crystal	space group	theory	lowest zone-center optical phonon frequency (negative if imaginary) [cm⁻¹]
La₂Zr₃Zn₂	#160	MACE-MPA-0 (machine-learned potential)	46.11
Ba₂Ag₂AsSb	#187	PBEsol	55.02
YFe6Si6	P6/mmm	PET-OMat-S (machine-learned potential)	134.8
Cr₄AuGaC₂	#187	r2SCAN	59.42
Pt₇Ni₂	#162	PBEsol	67.31
Cs2ZnSnTe4	I-42m	PET-MAD-S 1.6 (machine-learned potential)	40.14
Pt₃Cu₂	#166	PET-MAD-S 1.6 (machine-learned potential)	48.53
Y₆PSe₃S₂	#12	PBEsol	95.68
V₃WCr	#12	PBEsol	100.0
Sc₃Hf₂N₄	#12	PET-OMAD-S (machine-learned potential)	122.0
Ra₂ZrO₄	#139	PBEsol	66.53
AgZn2GaO4	I-42m	SevenNet-0 (machine-learned potential)	66.56
Zr₄Cu₃	#139	EAM (force field)	64.04
YMoN₃	#11	PET-OMat-S (machine-learned potential)	77.37
Ti₂Mo₆Al	#12	EAM (force field)	139.1
PdPt₂Sb₂	#166	MACE-MPA-0 (machine-learned potential)	63.74
Sc₅SnTe₅	#12	PBEsol	55.53
ZrTaRu	#107	PBEsol	148.6
Mn₂Zr₂CGe₂	#139	PBEsol	113.8
CaYPd₄Al₂	#187	PBEsol	68.82
Sr₂Ag	#62	PET-OMAD-S (machine-learned potential)	38.88
CaNiPN	#129	PBEsol	158.8
Ca₂NiCu	#160	MACE-MPA-0 (machine-learned potential)	106.3
Fe6SiGe2	P-62m	PBEsol	94.67
ZrIn₂Ga	#139	PBEsol	88.14
IrCo₅Al₆	#65	PET-OMat-S (machine-learned potential)	128.5
AlHfNbO₆	#102	MACE-MPA-0 (machine-learned potential)	55.11
LaRhSi₂	#11	PBEsol	94.42
Pt₅B₂	#15	PBEsol	54.15
Pd₃Ni₄	#160	PET-OMat-S (machine-learned potential)	50.72
Sc₄TiIn₅	#123	PBEsol	47.56
Ru₂Co₃	#12	PBEsol	150.2